Calculated properties

[rev-vdW-DF2] the reaction Ru(C6H6)* + O* → Ru(cyclo[CCHCHCHCHCH])* + OH* on Ru(10-15): length of the breaking C-H bond in the transition state = 1.46 Å, r(H···O) of the newly forming bond in the transition structure = 1.16 Å, imaginary frequency of the transition state (magnitude, rigid slab) = 1198 cm⁻¹, Bader charge on the adsorbate in the transition state (net) = -0.64 e, E_ZPE(TS) − E_ZPE(IS) = -0.12 eV